orthorhombic calcium scandate (space group Pnma) was studied in HSE06, where its calculated band gap equals 5.25 eV.
Within r2SCAN, triclinic Cu3 Mo1 O6 (space group P-1) is found to have a calculated band gap of 0.70 eV.